## TiSn2S3Se3 (P3m1)
rev-vdW-DF2 results
energy of formation: -0.68 eV/atom

## GaFe3O6 (#146), cell parameters taken from InFe3O6
GGA-PBEsol results
remark: doubtful
mean electron mass: 2.88 m_e

## ordered ZnS0.8Se0.2 (#160), uniaxially strained by +1% along [0001]
Stillinger-Weber (force field) results
energy relative to the unstrained cell: 0.519 meV/atom
uniaxial stress, positive in tension: 0.801 GPa

## ZnBi (#61), +4.5% (001) biaxial strain
GGA-PBEsol results
longest distance from Bi to its first shell of neighbours: 3.075 Å
strain normal to the (001) plane: -4.463 %

## Ga3PAsSb (#156), cell parameters taken from In3PAsSb
DFT-LDA results
remark: doubtful
shear modulus (Hill average): 24.98 GPa
Young's modulus (Hill average): 53.32 GPa
elastic constant C11: 53.12 GPa
elastic constant C12: 10.23 GPa
elastic constant C13: -1.46 GPa
elastic constant C33: 64.04 GPa

## GeSb2S4, ultrathin sheet
rev-vdW-DF2 results
remark: doubtful
electron affinity: 5.14 eV

## Zr3N2O3 (Cmcm), -1.2% biaxial strain in the (001) plane
GGA-PBE results
longest distance from O to its first shell of neighbours: 2.348 Å
strain normal to the (001) plane: 0.872 %

## HfPtS4 (P2/m), -0.8% biaxial strain in the (001) plane
LDA (VWN) results
remark: doubtful: the k-points may have missed a band edge, or a crossing of bands
mean electron mass: 0.39 m_e

## Sr3HfTi2O9 (#123)
HSEsol results
calculated band gap: 3.16 eV

## ordered Sn0.5Ge0.5 (#216)
GFN1-xTB (tight binding) results
volume: 28.3 Å³/atom

## NbWAl10 (#149)
GGA-PBE results
energy of formation: -0.19 eV/atom

## Al5P2As3 (R3m)
optB88-vdW results
mean electron mass: 0.34 m_e